Computed values

[r2SCAN] I-Cu2WS4: volumetric mass density = 4.68 g/cc, ΔE vs. competing phases = 7 meV per atom, E_coh = 4.49 eV/atom
[HSE06] Gd(CN2)F (Pnma, no. 62): computed band gap = 4.6 eV